First-principles data

crystal; space group; case; theory; remark; εs; lab value
Bi2CaO6Sn; R3; +1% strain along the [11-20] axis, no transverse cell relaxation; DFT (r2SCAN); -; 32.6; -
MgSSe2TeZn3; Pmm2; -; DFT (PBEsol); doubtful; 9.9; -
Al3GaO12Y4; P-1; -; DFT (PBEsol); -; 17.6; -
BaCF; C2/m; +1.2% isotropic strain within the (001) plane; DFT (PBEsol); -; 9.3; -
CaCd2Rb2Te4; C2/m; -; DFT (PBEsol); -; 11.7; -
Al2BaSe2Te2; Cccm; +2% strain along the [100] axis, no transverse cell relaxation; DFT (PBEsol); -; 10.4; -
CsN3; R-3m; -; DFT (PBEsol); -; 5.0; -
O4RhScZn; Imma; -; DFT (r2SCAN); doubtful; 13.2; -
LiNbO3-type MgO3Ti; -; uniaxial strain ε = -1% along [11-20]; DFT (r2SCAN); -; 21.6; unstrained MgO3Ti (R-3): static permittivity = 17
Ba2O5Y2; C2/m; -; DFT (r2SCAN); -; 16.6; -
Cd2MgS2Se4Zn3; P1; -; DFT (PBEsol); doubtful; 9.7; -
CaIn2O6Ti; R3; P = 6 GPa; DFT (r2SCAN); -; 15.4; -
Al4As3PSi4; Cm; -; DFT (PBEsol); doubtful; 12.3; -
Ca2NaOSb; P4/mmm; -; DFT (PBEsol); doubtful; 23.7; -
AlInSSe5Zn3; R3; -; DFT (r2SCAN); -; 9.5; -
Cd2Li2Rb2S3Se; C2; -; DFT (r2SCAN); -; 10.3; -
AcCuOTe; P4/nmm; -; DFT (r2SCAN); -; 17.1; -
CdGaScSe2Te2; C2; -; DFT (r2SCAN); -; 10.3; -
LiNbO3-type O3SnZn; -; -; r2SCAN+D3(BJ)-ATM; -; 15.5; -
CaO4Rb2Th; P2/m; +1.2% isotropic strain within the (010) plane; DFT (PBEsol); -; 15.2; -
MgS2SeTeZn3; Amm2; -; DFT (r2SCAN); -; 8.8; -
O2RbSc; I-42d; P = 3 GPa; r2SCAN+D3(BJ); -; 7.8; -
BiLaO2Se; P2_1/m; uniaxial strain ε = -1.5% along [001]; DFT (PBEsol); -; 27.8; -
Sr2CaPbS4; P2/m; -; DFT (r2SCAN); -; 17.0; -